First-principles data

[PBEsol ΔSCF on r²SCAN+rVV10 geometries] hydroxylated (-111) surface of monoclinic ZrO2 with 4.5 bridging OH groups per nm², surface Zr atom (bonded to 6 O, and to Cl of the adsorbate; 1.7 Å below the adsorbate-free surface's top heavy atom) beside reacted Cl2 (split into Cl (on Zr) and ClHO (with OH from the slab, on Zr)), 0.75 nm⁻² coverage (remark: its lab check passed, but had no case like this; its calibration, in a metal, may not carry over; other products may be lower; less sure for a transition metal in a compound): Zr 3d5/2 binding energy (referenced to the vacuum level of the adsorbate-free surface, calibrated to one measured line) = 185.84 eV
[r²SCAN ΔSCF on r²SCAN+rVV10 geometries] hydroxylated monoclinic HfO2(-111), with 2.3 terminal OH and 2.3 bridging OH per nm², Zr atom (bonded to 3 N and 5 C) of intact adsorbed ZrCp(NMe2)3, coverage 0.76 per nm² (remark: its lab check passed, but had no case like this; its calibration, in a metal, may not carry over; less sure for a transition metal in a compound): Zr 3d5/2 binding energy (referenced to the vacuum level of the adsorbate-free surface, calibrated to one measured line) = 186.18 eV
[PBEsol ΔSCF on r²SCAN+rVV10 geometries] Si(100)-(2×1):H with H–Si–Si–H dimers, Zr atom (in C6H18N3Zr; bonded to 3 N, and to Si of the surface) of the adsorbed product of the step Si-H* + Zr(NMe2)4 → Si-Zr(NMe2)3* + HNMe2, 0.85 nm⁻² coverage (remark: its lab check passed, but had no case like this; its calibration, in a metal, may not carry over; the product may have lower forms; less sure for a transition metal in a compound): Zr 3d5/2 binding energy (referenced to the vacuum level of the adsorbate-free surface, calibrated to one measured line) = 184.84 eV
[r²SCAN ΔSCF on r²SCAN+rVV10 geometries] (0001)-oriented crystalline SiO2 (α-quartz) with 9.7 geminal surface hydroxyls per nm², Zr atom (in C12H33N4Zr; bonded to 4 N, and to O of the surface) of reacted Zr(NEtMe)4 (turned into C12H33N4Zr (with H from the slab, on O)), 0.70 nm⁻² coverage (remark: its lab check passed, but had no case like this; its calibration, in a metal, may not carry over; other products may be lower; less sure for a transition metal in a compound): Zr 3d5/2 binding energy (referenced to the vacuum level of the adsorbate-free surface, calibrated to one measured line) = 185.71 eV
[HSE06 ΔSCF on r²SCAN+rVV10 geometries] hydroxylated α-Al2O3(0001), with 15.3 bridging OH per nm², Zr atom (in C9H17N2Zr; bonded to 2 N and 5 C, and to 3 O of the surface) of the adsorbed product of the step O-H* + ZrCp(NMe2)3 → O-Zr(C5H5)(NMe2)2* + HNMe2, coverage 0.73 per nm² (remark: its lab check passed, but had no case like this; its calibration, in a metal, may not carry over; the product may have lower forms; less sure for a transition metal in a compound): Zr 3d5/2 binding energy (referenced to the vacuum level of the adsorbate-free surface, calibrated to one measured line) = 185.09 eV
[RPBE ΔSCF on r²SCAN+rVV10 geometries] gaseous tetrakis(tert-butoxo)zirconium (Zr(OtBu)4), Zr atom (bonded to 4 O), isolated molecule (remark: its lab check passed, but lacked some of these elements; its calibration, in a metal, may not carry over; less sure for a transition metal in a compound): Zr 3d5/2 BE (vs. E_vac, one-point calibration to experiment) = 186.15 eV
[RPBE ΔSCF on r²SCAN+rVV10 geometries] gaseous dichlorobis(cyclopentadienyl)zirconium (ZrCp2Cl2), Zr atom (bonded to 2 Cl and 10 C), free molecule (remark: its lab check passed, but lacked some of these elements; its calibration, in a metal, may not carry over; less sure for a transition metal in a compound): Zr 3d5/2 BE (vs. E_vac, one-point calibration to experiment) = 186.88 eV
[HSE06 ΔSCF on r²SCAN+rVV10 geometries] Si0.5Ge0.5(100)-2×1 with 1 ML of H (one on every dimer atom), Zr atom (bonded to 4 Cl and H) of intact adsorbed ZrCl4, 0.82 nm⁻² coverage (remark: its lab check passed, but had no case like this; one random arrangement of the alloy; its calibration, in a metal, may not carry over; less sure, as electrons probably drifted into a level that the hole pulls down; less sure for a transition metal in a compound): Zr 3d5/2 binding energy (referenced to the vacuum level of the adsorbate-free surface, calibrated to one measured line) = 187.31 eV
[PBEsol ΔSCF on r²SCAN+rVV10 geometries] bare RuAl(110), Zr atom (bonded to 4 N, and to Al of the surface) of intact adsorbed Zr(NMe2)4, coverage 1.00 per nm² (remark: its lab check passed, but had no case like this; its calibration, in a metal, may not carry over; less sure for a transition metal in a compound): E_B(Zr 3d5/2) (E_F = 0, calibrated to one experimental line) = 179.80 eV
[HSE06 ΔSCF on r²SCAN+rVV10 geometries] pristine MgO (100) facet, Zr atom (bonded to 4 N, and to O of the surface) of intact adsorbed Zr(NEtMe)4, 0.71 nm⁻² coverage (remark: its lab check passed, but had no case like this; its calibration, in a metal, may not carry over; less sure for a transition metal in a compound): Zr 3d5/2 binding energy (referenced to the vacuum level of the adsorbate-free surface, calibrated to one measured line) = 185.17 eV